DFT results

amorphous Si3N4 with 4.3 NH2 and 4.3 NH per nm², AlCl3 adsorbed, 1.16 nm² cell
functional: transition-state theory on HSE06-D3(BJ)//r2SCAN+rVV10
remark: not checked against measurements; one patch of a glass that a learned potential made; the slab has a lower form
Arrhenius activation energy of molecular desorption (250 °C): 2.62 eV
log10 of the rate constant of molecular desorption in s⁻¹ (150 °C): -14.2
log10 of the rate constant of molecular desorption in s⁻¹ (250 °C): -8.2
log10 of the rate constant of molecular desorption in s⁻¹ (350 °C): -4.2
log10 of the rate constant of molecular desorption in s⁻¹ (450 °C): -1.3

NH-terminated TiN(111) (a full NH monolayer on the sites of the next N layer), aniline adsorbed, supercell area of 0.93 nm²
functional: transition-state theory on rev-vdW-DF2//r2SCAN+rVV10
remark: not checked against measurements
Arrhenius activation energy of molecular desorption (250 °C): 0.39 eV
log10 of the rate constant of molecular desorption in s⁻¹ (150 °C): 11.8
log10 of the rate constant of molecular desorption in s⁻¹ (250 °C): 12.7

clean Mo(110), MoCl5 adsorbed on a full inhibitor layer of diethyl disulfide (bound by Et2S2 → 2 C2H5S*; 2.6 per nm²), supercell area of 1.54 nm²
functional: transition-state theory on r2SCAN+rVV10
remark: not checked against measurements; the adsorbed precursor is ionized, so this holds only at about one per cell; with estimated vibrations
Arrhenius activation energy of molecular desorption (400 °C): 2.33 eV
log10 of the prefactor of molecular desorption in s⁻¹ (400 °C): 16.8
log10 of the rate constant of molecular desorption in s⁻¹ (250 °C): -5.6
log10 of the rate constant of molecular desorption in s⁻¹ (400 °C): -0.6
log10 of the rate constant of molecular desorption in s⁻¹ (550 °C): 2.6

a-TiO₂ with a surface OH coverage of 4.1 per nm², HfCl4 adsorbed on a full inhibitor layer of ethanol (bound by EtOH + OH* → C2H5O* + H2O; 4.1 per nm²), supercell area of 1.46 nm²
functional: transition-state theory on ωB97M-V//r2SCAN+rVV10
remark: not checked against measurements; one patch of a glass that a learned potential made; with estimated vibrations
Arrhenius activation energy of molecular desorption (250 °C): 1.94 eV
log10 of the rate constant of molecular desorption in s⁻¹ (150 °C): -4.6
log10 of the rate constant of molecular desorption in s⁻¹ (250 °C): -0.1
log10 of the rate constant of molecular desorption in s⁻¹ (350 °C): 2.9

hydroxylated m-ZrO₂(1̄11) slab carrying 4.5 bridging OH per nm², bis(ethylcyclopentadienyl)ruthenium adsorbed on a full inhibitor layer of (dimethylamino)trimethylsilane (bound by SiMe3(NMe2) + H* → SiC3H9* + C2H7N; 3.0 per nm²), less one molecule per cell,, supercell area of 1.33 nm²
functional: transition-state theory on r2SCAN+rVV10
remark: not checked against measurements; with estimated vibrations
Arrhenius activation energy of molecular desorption (250 °C): 0.94 eV
log10 of the prefactor of molecular desorption in s⁻¹ (250 °C): 18.2
log10 of the rate constant of molecular desorption in s⁻¹ (150 °C): 7.1
log10 of the rate constant of molecular desorption in s⁻¹ (250 °C): 9.2
log10 of the rate constant of molecular desorption in s⁻¹ (350 °C): 10.7

clean Cu(111), methoxo(methyl)bis(methylcyclopentadienyl)hafnium adsorbed on a full inhibitor layer of pyridine (bound by pyridine → C5H4N* + ½ H2; 4.7 per nm²), less one molecule per cell,, supercell area of 1.48 nm²
functional: transition-state theory on rev-vdW-DF2//r2SCAN+rVV10
remark: not checked against measurements; with estimated vibrations
Arrhenius activation energy of molecular desorption (250 °C): 0.72 eV
log10 of the rate constant of molecular desorption in s⁻¹ (150 °C): 10.2
log10 of the rate constant of molecular desorption in s⁻¹ (250 °C): 11.9
log10 of the rate constant of molecular desorption in s⁻¹ (350 °C): 13.0

clean Ru(0001), tricarbonyl(trimethylenemethane)ruthenium adsorbed on a full inhibitor layer of (dimethylamino)trimethylsilane (bound by SiMe3(NMe2) → SiC5H14N* + ½ H2; 1.9 per nm²), less one molecule per cell,, supercell area of 1.57 nm²
functional: transition-state theory on optB88-vdW//r2SCAN+rVV10
remark: not checked against measurements; with estimated vibrations
Arrhenius activation energy of molecular desorption (250 °C): 3.22 eV
log10 of the rate constant of molecular desorption in s⁻¹ (150 °C): -20.2
log10 of the rate constant of molecular desorption in s⁻¹ (250 °C): -12.8
log10 of the rate constant of molecular desorption in s⁻¹ (350 °C): -7.8

bare Pt(111), butylphosphonic acid adsorbed, 1.07 nm² cell
functional: transition-state theory on optB88-vdW//r2SCAN+rVV10
remark: not checked against measurements; its electronic state is in doubt
Arrhenius activation energy of molecular desorption (250 °C): 1.39 eV
log10 of the rate constant of molecular desorption in s⁻¹ (150 °C): 2.5
log10 of the rate constant of molecular desorption in s⁻¹ (250 °C): 5.7
log10 of the rate constant of molecular desorption in s⁻¹ (350 °C): 7.9
log10 of the rate constant of molecular desorption in s⁻¹ (450 °C): 9.4

a-HfO₂ with a surface OH coverage of 6.7 per nm², butyl(dimethylamino)dimethylsilane adsorbed, supercell area of 1.19 nm²
functional: transition-state theory on HSE06-D3(BJ)//r2SCAN+rVV10
remark: not checked against measurements; crowded by its periodic images; one patch of a glass that a learned potential made
Arrhenius activation energy of molecular desorption (250 °C): 1.45 eV
log10 of the rate constant of molecular desorption in s⁻¹ (150 °C): 3.1
log10 of the rate constant of molecular desorption in s⁻¹ (250 °C): 6.4
log10 of the rate constant of molecular desorption in s⁻¹ (350 °C): 8.6
log10 of the rate constant of molecular desorption in s⁻¹ (450 °C): 10.2

a-Al₂O₃ with a surface OH coverage of 7.2 per nm², MoO2Cl2 adsorbed on a full inhibitor layer of butylphosphonic acid (bound by BuPO3H2 + OH* → PC4H10O3* + H2O; 5.4 per nm²), less one molecule per cell,, supercell area of 1.11 nm²
functional: transition-state theory on HSE06-D3(BJ)//r2SCAN+rVV10
remark: not checked against measurements; one patch of a glass that a learned potential made; the reference layer relaxed to a lower form; the slab has a lower form; with estimated vibrations
Arrhenius activation energy of molecular desorption (400 °C): 1.13 eV
log10 of the rate constant of molecular desorption in s⁻¹ (250 °C): 7.5
log10 of the rate constant of molecular desorption in s⁻¹ (400 °C): 9.9
log10 of the rate constant of molecular desorption in s⁻¹ (550 °C): 11.5

dried a-SiO₂ with strained, exposed Si sites and 1.4 free OH/nm², MoOCl4 adsorbed, supercell area of 1.45 nm²
functional: transition-state theory on rev-vdW-DF2//r2SCAN+rVV10
remark: not checked against measurements; one patch of a glass that a learned potential made; the slab has a lower form
Arrhenius activation energy of molecular desorption (250 °C): 0.60 eV
log10 of the rate constant of molecular desorption in s⁻¹ (150 °C): 10.3
log10 of the rate constant of molecular desorption in s⁻¹ (250 °C): 11.7
log10 of the rate constant of molecular desorption in s⁻¹ (350 °C): 12.6

clean W(110), (cyclopentadienyl)tris(dimethylamido)hafnium adsorbed on a full inhibitor layer of CF3COOH (bound by CF3COOH → C2OF3* + O* + ½ H2; 3.4 per nm²), less one molecule per cell,, supercell area of 1.48 nm²
functional: transition-state theory on r2SCAN+rVV10
remark: not checked against measurements; with estimated vibrations
Arrhenius activation energy of molecular desorption (250 °C): 1.54 eV
log10 of the prefactor of molecular desorption in s⁻¹ (250 °C): 24.0
log10 of the rate constant of molecular desorption in s⁻¹ (150 °C): 5.7
log10 of the rate constant of molecular desorption in s⁻¹ (250 °C): 9.2
log10 of the rate constant of molecular desorption in s⁻¹ (350 °C): 11.6

OH-covered Cu₂O(100) (5.6 bridging OH per nm²), a model for native Cu oxide, MoCl5 adsorbed on a full inhibitor layer of acetic acid (bound by AcOH + OH* → C2H3O2* + H2O; 5.6 per nm²), less one molecule per cell,, supercell area of 1.43 nm²
functional: transition-state theory on optB88-vdW//r2SCAN+rVV10
remark: not checked against measurements; with estimated vibrations
Arrhenius activation energy of molecular desorption (400 °C): 1.06 eV
log10 of the rate constant of molecular desorption in s⁻¹ (250 °C): 7.5
log10 of the rate constant of molecular desorption in s⁻¹ (400 °C): 9.8
log10 of the rate constant of molecular desorption in s⁻¹ (550 °C): 11.2

AlN(0001) with θ(NH₂) = 0.75 and θ(NH₃) = 0.25 per top-layer Al atom, bis(tert-butylimido)bis(dimethylamido)molybdenum adsorbed, supercell area of 1.00 nm²
functional: transition-state theory on ωB97M-V//r2SCAN+rVV10
remark: not checked against measurements; crowded by its periodic images; the polar slab has an unscreened field
Arrhenius activation energy of molecular desorption (250 °C): 0.98 eV
log10 of the rate constant of molecular desorption in s⁻¹ (150 °C): 7.2
log10 of the rate constant of molecular desorption in s⁻¹ (250 °C): 9.4
log10 of the rate constant of molecular desorption in s⁻¹ (350 °C): 10.9
log10 of the rate constant of molecular desorption in s⁻¹ (450 °C): 12.0

clean NiAl(110) surface, MoCl5 adsorbed, supercell area of 0.92 nm²
functional: transition-state theory on optB88-vdW//r2SCAN+rVV10
remark: not checked against measurements
Arrhenius activation energy of molecular desorption (250 °C): 3.12 eV
log10 of the rate constant of molecular desorption in s⁻¹ (150 °C): -19.4
log10 of the rate constant of molecular desorption in s⁻¹ (250 °C): -12.3
log10 of the rate constant of molecular desorption in s⁻¹ (350 °C): -7.4
log10 of the rate constant of molecular desorption in s⁻¹ (450 °C): -4.0

amorphous Si₂N₂O functionalized with NH₂ at 1.7/nm², OH at 3.4/nm² and NH at 3.4/nm², tricarbonyl(trimethylenemethane)ruthenium adsorbed on a full inhibitor layer of (dimethylamino)trimethylsilane (bound by SiMe3(NMe2) + H* → SiC3H9* + C2H7N; 2.5 per nm²), less one molecule per cell,, supercell area of 1.18 nm²
functional: transition-state theory on ωB97M-V//r2SCAN+rVV10
remark: not checked against measurements; one patch of a glass that a learned potential made; the slab has a lower form; with estimated vibrations
Arrhenius activation energy of molecular desorption (250 °C): 0.58 eV
log10 of the rate constant of molecular desorption in s⁻¹ (150 °C): 10.6
log10 of the rate constant of molecular desorption in s⁻¹ (250 °C): 12.0
log10 of the rate constant of molecular desorption in s⁻¹ (350 °C): 12.9

bare C54-TiSi2(001), MoCl5 adsorbed on a full inhibitor layer of butanal (bound by butanal → C4H7O* + H*; 3.8 per nm²), 1.57 nm² cell
functional: transition-state theory on r2SCAN+rVV10
remark: not checked against measurements; the inhibitors move aside, over an unknown barrier; the slab has a lower form; with estimated vibrations
Arrhenius activation energy of molecular desorption (400 °C): 2.63 eV
log10 of the prefactor of molecular desorption in s⁻¹ (400 °C): 19.4
log10 of the rate constant of molecular desorption in s⁻¹ (250 °C): -6.0
log10 of the rate constant of molecular desorption in s⁻¹ (400 °C): -0.4
log10 of the rate constant of molecular desorption in s⁻¹ (550 °C): 3.2